Simulation summary

According to r2SCAN meta-GGA, Sn2AlZr5 in I4/mcm, no. 140 has a ⟨ε2^inter⟩ (λ = 800–2500 nm) of 32.7, a ⟨σ_abs⟩/V over the 700–1350 nm band for a small sphere in H₂O of 6.1 μm² per μm³ and a ⟨σ_abs⟩/V over the 400–700 nm band for a small sphere in H₂O of 15.2 μm² per μm³.
According to Boltzmann equation in r2SCAN, Au2SrO4 in I4_1/a, no. 88 has a fraction of the phonon thermal conductivity carried by interband tunneling at 300 K (r2SCAN BTE) of 1.43 %, a ratio of the largest to the smallest principal lattice thermal conductivity at 300 K calculated with r2SCAN of 1.23, a smallest principal value of the lattice thermal conductivity tensor at 300 K calculated with the r²SCAN functional of 13.64 W/(m·K), a mode-averaged phonon linewidth normalized by frequency at 300 K with the r2SCAN meta-GGA of 0.9 % and an orientation-averaged phonon thermal conductivity at 300 K from r²SCAN Boltzmann transport calculations of 14.69 W/(m·K).
According to r2SCAN meta-GGA, the (211) surface of A15 Nb3Al in Pm-3n has a surface formation energy of 2.12 J/m^2.
According to r2SCANh, SnPO5H in P-1, no. 2 has an ε(0) of 6.3.
At the HSE06+D3 level, TaI2Cl2 in Immm, no. 71 shows an E_f of -1.02 eV per atom.
According to r2SCAN meta-GGA, a (131)-oriented Cu4SrSi2 surface in Cmmm, no. 65 has a surface formation energy of 1.16 J/m^2.
According to HSE06 hybrid DFT, YGd3O6 in R-3, no. 148 (temperature: 300) has a four-phonon scattering fraction for heat-carrying phonons at 300 K (BTE, HSE06) of 2.6 % and a phonon MFP at 50% of cumulative κL at 300 K from the HSE06 Boltzmann transport equation of 105.5 nm.
At the HSE06 hybrid DFT level, Sc2Te3 in Immm shows an E_f of -1.41 eV per atom.
According to r2SCAN meta-GGA, the (11-1) surface of LaCuTe2 in P21/c has an E_vac − E_VBM of 4.85 eV.
At the an optimally tuned hybrid (PBE-based, with a spin-orbit correction) level, Ga2Ca5As6 in Pbam, no. 55 shows a calculated Eg,dir − Eg,fund (OT hybrid functional) of 0.00 eV.
According to HSE06+D3, InScTe3 in Cmc2_1, no. 36 (remark: without spin-orbit coupling) has a calculated VBM–CBM gap of 0.17 eV.
According to r2SCAN meta-GGA, a (110)-oriented CrCsN2 surface in Fd-3m, no. 227 has a surface formation energy of 0.61 J/m^2.